Boltzmann transport in two models of scattering (r2SCAN's bands fitted to HSE06's, with spin-orbit coupling) predicts that BiLu (No. 187) has a two-signed Seebeck coefficient at 600 K of 0.0 μV/K.